First-principles data

An H atom (neighbours Ga at 1.77 Å (which has 3 O), In at 2.06 Å (5 O), In at 2.07 Å (5 O); nearest O at 2.44 and 2.69 Å; H at 2.27 Å) at an O vacancy holding two H (charge 0; as two H on metals; the missing O was bonded to 3 In and 1 Ga; nearest metals Ga at 1.7 Å, In at 2.1 Å, In at 2.3 Å, In at 2.6 Å and Zn at 3.4 Å) in InGaZnO4 (amorphous) was studied in LAK on r²SCAN geometries (remark: such values missed their lab check, which had only other elements; a learned potential made the glass; the sign means little, as η is near 1), where its nuclear quadrupole coupling constant C_Q of ²H equals 0.037 MHz and its η_Q equals 0.92.